Calculated properties

According to r²SCAN, a neutral germanium vacancy (3-fold site) in Pt3Pd3Ge2Si (space group #143) (27-atom cell, μi = μi(pure element)) (remark: doubtful: it includes the strain energy of another functional's geometry) has a defect formation enthalpy ΔHf of 2.39 eV. According to HSE06, a (110) slab of Rb2KCoH6 (space group #225) (t_film = 5.9 Å) has a height difference between the highest and lowest nuclei in the film of 4.510 angstrom and a shortest interatomic contact of 1.527 angstrom. At the r²SCAN+SOC level, La2Rh4CuSn3 (space group #115) shows a D(E) averaged from about 0.4 eV below to about 0.4 eV above EF of 0.577 states/eV per atom. At the PBEsol+DMFT level, Ca3Mn6S2I16 (space group #12) (closely spaced dopants) shows a max. long-lived d moment (PM state) of 4.863 μ_B and a max. d-shell μ_inst of 4.877 μ_B.